α-cristobalite SiO₂(101) slab bearing 4.9 single silanols (≡Si-OH) per square nanometer of surface, band of the symmetric C-H stretch of CH3 bonded to In (2 modes per cell) at the reacting site after the step O-SiMe3* + InMe3 → O-InMe2* + SiMe4 (earlier: SiMe3(NMe2) binds at O-H and loses NMe2 as HNMe2), 1.6 nm² cell / DFT (PBEsol) (remark: not checked against measurements; another conformer than in r2SCAN+rVV10; the product may have lower forms; rough, from few k-points) / infrared intensity (per cell, summed over both in-plane directions) 8.9 km/mol